Calculations on Zr substituting for Ag (Zr_Ag) in silver aluminum sulfide (AgAlS₂) (space group P3m1, no. 156) (1 in 9) with SOGGA (remark: doubtful: the moment doesn't fit the electron count, so bands are partly filled on this k-mesh) yield a total magnetization of the cell of 2.564 μ_B and a largest single-site spin moment (m_max) of 0.857 μ_B. With WC, we obtain for Sc₆Zr₂Ag(101̄0) (space group P6̄2m, no. 189) (14.6 Å film) a work function of 2.8 eV. Calculations on a neutral Cr-on-Nb antisite (Cr_Nb) (next to 5 N) in Nb₄Cr₄CN₃ (space group Amm2, no. 38) (24-atom cell) with DFT (PBEsol) yield a mean density of states in a window of roughly ±0.4 eV centred on EF of 0.493 states/eV per atom, a spin polarisation in the vicinity of the Fermi level of 9.26 %, a total magnetization of the cell of 1.764 μ_B and a largest single-site spin moment (m_max) of 1.678 μ_B. With DFT-LDA, we obtain for the (100) surface of SrPd2ZnAl (space group I-4m2) (8.3 Å film) a mean density of states in a window of roughly ±0.2 eV centred on EF of 0.492 states/eV per atom. With r2SCAN meta-GGA, we obtain for Cs₂AuCuSeS (space group P1, no. 1) an average volume per atom of 37 Å³/atom. Calculations on In₂STe₂(100) (space group Imm2, no. 44) (8.7 Å film) with r2SCAN+D4 yield a surface energy per unit area of 0.4 J m⁻². Calculations on a neutral Ta vacancy (V_Ta) (site 1 of 2) in ZrTa₃C₄ (space group R3̄m, no. 166) (32-atom cell, from the pure elements) with DFT (PBEsol) yield a ΔEf of 5.9 eV. Calculations on CaNi₂F₆ (space group C2/m, no. 12) with r2SCAN meta-GGA yield a unit-cell edge length a of 5.176 Å, a unit-cell parameter b of 8.969 Å, a c-axis length of 4.909 Å, a density of 3.956 g/cc, a nearest-neighbor distance averaged over all atoms of 2.033 Å and a mean interatomic distance between calcium and its 6 nearest neighbouring atoms of 2.280 Å. Calculations on a neutral Cd vacancy (V_Cd) (site 3 of 3) in ordered CdS₀.₆Se₀.₄ (space group C2, no. 5) (30-atom cell, from the pure elements) with WC (remark: doubtful: it includes the strain energy of another functional's geometry) yield a ΔEf of 4.0 eV. With DFT-LDA, we obtain for PbF₃(001) (space group Fm3̄m, no. 225) (9.0 Å film) (remark: doubtful: it includes the strain energy of another functional's geometry) a surface energy per unit area of 0.2 J m⁻². Calculations on In substituting for Sn (In_Sn) (6-fold site) in YV₆Sn₆ (space group P6/mmm, no. 191) (16.7% In) with DFT-LDA yield a mean density of states in a window of roughly ±0.4 eV centred on EF of 0.677 states/eV per atom. With DFT-LDA, we obtain for a neutral Au vacancy (site 1 of 2) in Au4In10Bi (space group P-1) (30-atom cell) a mean density of states in a window of roughly ±0.4 eV centred on EF of 0.396 states/eV per atom.